DFT results

1. HfVSiGeTe8, sheet: DFT (PBE) (remark: doubtful) ionization energy 4.6 eV
2. antimony telluride, 2D sheet, -3% biaxial strain in its plane: DFT (PBE) ionization energy 4.8 eV
3. tungsten diselenide, 2D sheet: rev-vdW-DF2 ionization energy 5.2 eV
4. WMoS₄, 2D sheet, +2.25% biaxial strain in its plane: PBEsol+SOC ionization energy 5.8 eV
5. GST124, 2D sheet: DFT (PBE) ionization energy 4.9 eV
6. Bi₂Te₂Se, 2D sheet: HSE06 hybrid DFT ionization energy 5.8 eV
7. SnGeSe₂, 2D sheet, +0.8% uniaxial strain in its plane, at right angles to a shortest lattice vector: HSE06 hybrid DFT (remark: doubtful: the k-points may have missed a band edge, or a crossing of bands) ionization energy 4.4 eV
8. SnBiSbTe₄, 2D sheet: DFT (PBEsol) ionization energy 5.1 eV
9. Hf₂TiS₃Se₃, 2D sheet, +3% biaxial strain in its plane: SCAN (remark: doubtful) ionization energy 6.3 eV
10. germanium monosulfide, 2D sheet, +0.5% biaxial strain in its plane: DFT (PBE) ionization energy 5.1 eV
11. germanium selenide, 2D sheet, +3% uniaxial strain along a shortest lattice vector: DFT-LDA ionization energy 4.5 eV
12. MgSn2O3, sheet: HSE06@PBE ionization energy 5.6 eV
13. In2TeSe, sheet, +1% uniaxial strain in its plane, at right angles to a shortest lattice vector: DFT-LDA (remark: doubtful) ionization energy 5.4 eV
14. tin selenide, 2D sheet, +1% biaxial strain in its plane: r2SCAN meta-GGA (remark: doubtful: it relaxed to a cell whose proportions differ from the given one's by over 8%) ionization energy 4.9 eV
15. TiSSe, 2D sheet, on the lattice of MoSSe: HSE06 hybrid DFT (remark: doubtful: this k-mesh is coarse for a metal) ionization energy 6.3 eV
16. Hf₂Se₃S₃, 2D sheet: r2SCAN meta-GGA (remark: doubtful) ionization energy 6.0 eV
17. hafnium diselenide, 2D sheet, -1% biaxial strain in its plane: BLYP ionization energy 6.1 eV
18. BiScSTe2, sheet, +3% biaxial strain in its plane: DFT (PBEsol) (remark: doubtful) ionization energy 6.0 eV
19. WMo₂S₆, 2D sheet, +2.4% biaxial strain in its plane: TPSS ionization energy 5.8 eV
20. BiSbSeTe2, sheet: DFT (PBE) (remark: doubtful) ionization energy 5.6 eV
21. Sb₂Se₂Te, 2D sheet: DFT (PBEsol) ionization energy 5.4 eV
22. InBCO, 2D sheet: DFT (PBE) (remark: doubtful) ionization energy 7.7 eV
23. SrBiSe₂F, 2D sheet, on the lattice of SrBiS2F: DFT-LDA ionization energy 5.3 eV
24. HfPtS₂Se₂, 2D sheet: SCAN (remark: doubtful) ionization energy 6.0 eV